Simulation summary

Formula & Space group & Case & Functional & Result \\
\hline
Sr$_2$P (strontium phosphide) & R$\bar{3}$m & (11$\bar{2}$0) slab, 8.8 Å film & DFT (PBEsol) & DOS within ~0.2 eV of E$_F$ 0.367 states/eV per atom \\
Ta2Pt3S2Se8 & P-1 & Nb substituting for Ta, 1 in 4 & HSE06+D3(BJ) & DOS within ~0.4 eV of E$_F$ 0.180 states/eV per atom \\